First-principles data

Formula & Space group & System & Theory & Bulk modulus [GPa] \\
\hline
Mg$_2$SSe & No. 156 & - & GGA-PBEsol & 53 \\
Fe$_8$Co$_4$PbGe$_3$ & No. 215 & - & r2SCAN meta-GGA & 162 \\
Ca$_4$As$_2$BrI & No. 166 & - & PET-MAD-S 1.6 (machine-learned potential) & 33 \\
Co5CuAl4 & P4/mmm & - & PET-OMat-S (machine-learned potential) & 174 \\
Hg2SSeTe6Zn6 & Cm, #8 & - & SevenNet-l3i5 (machine-learned potential) & 45 \\
Cs2NaLaF6 & I4/m & on the lattice of Rb2NaLaF6 & GGA-PBEsol & 45 \\
Co$_6$PtGe$_4$ & No. 156 & - & SevenNet-0 (machine-learned potential) & 135 \\
Ti$_8$MoWCo$_6$ & No. 139 & - & MACE-MPA-0 (machine-learned potential) & 168 \\